Computed values

compound & case & functional & remark & result \\
\hline
sandwich of non-crystalline HfO$_2$ between tungsten (110) slabs enriched in oxygen by 6.2 atoms per nm² & W atom (bonded to 2 O at 2.20 to 2.35 Å, 9 W at 2.66 to 3.27 Å and 1 Al at 2.70 Å; bonded to the added Al; in the electrode's outer plane) at Al on W's site (in the electrode's outer plane) in a stack & PBEsol ΔSCF on r2SCAN geometries & atoms' shifts narrowly missed their lab check; one small model of the interface; the stack has a lower, rebuilt form & core-level W 4f binding-energy shift (relative to the same atom without the defect) -0.23 eV; initial-state part of the W 4f shift (relative to the same atom without the defect) -0.24 eV; final-state (screening) part of the W 4f shift (relative to the same atom without the defect) 0.01 eV \\
amorphous HfO$_2$ on single-layer WSe$_2$ & W atom (bonded to 5 Se at 2.49 to 2.53 Å and 2 W at 3.08 Å; 2.5 Å from the defect's centre; 3.2 Å into the monolayer WSe2 from the other interface) at a Se vacancy (charge 0; 1.6 Å into the monolayer WSe2 from the interface) in a stack & PBEsol ΔSCF on HSE06+D3(BJ) geometries & atoms' shifts narrowly missed their lab check; one small model of the interface & core-level W 4f binding-energy shift (relative to the mean line inside the monolayer WSe2 without the defect) -0.03 eV; initial-state part of the W 4f shift (relative to the mean line inside the monolayer WSe2 without the defect) 0.01 eV; final-state (screening) part of the W 4f shift (relative to the mean line inside the monolayer WSe2 without the defect) -0.04 eV \\